Computed values

One impact of a neutral 5 eV F atom on rearranged form of amorphous SiO2 with F (incident along the normal, on a line that passes 0.56 Å from F 1.4 Å below the top and 0.92 Å from Si 2.3 Å below the top, slab at 0 K) was studied in r2SCAN molecular dynamics (remark: one trajectory, not a mean; a learned potential made the glass), where its end-of-run kinetic energy of the non-escaping atoms at t = 235 fs equals 1.92 eV, its final potential energy gain after 235 fs equals 1.74 eV and its energy lost to the surrounding solid (modeled as damping) by the end of the simulation at 235 fs equals 1.37 eV.